Q: What does PBEsol+DMFT give for CrNi6Sb in P4/mmm (+1.6% uniaxial strain along [110], other dimensions held)?
A: The calculated band gap is 0.00 eV.